First-principles data

magnesium metasilicate (MgSiO₃) (space group C2/m), Cl_{O} center (site 2 of 3), on 1 of 18 sublattice sites by WC (remark: doubtful: it includes the strain energy of another functional's geometry) -> energy of substitution 5.8 eV
Al3 Cu1 (space group C2/m), Sn_{Al} center (next to 8 Al and 4 Cu), on 1 of 27 sublattice sites by RPBE (remark: doubtful: it includes the strain energy of another functional's geometry) -> energy of substitution 1.0 eV
Ti5Ga4 (space group P63/mcm), Ge substituting for Ga (9-fold site), 1 in 16 by GGA-PBEsol -> energy of substitution -0.7 eV
copper (Cu) (space group Fm-3m), Li_{Cu} center, on 1 of 27 sublattice sites by GGA-PBE (remark: doubtful: it includes the strain energy of another functional's geometry) -> energy of substitution -0.2 eV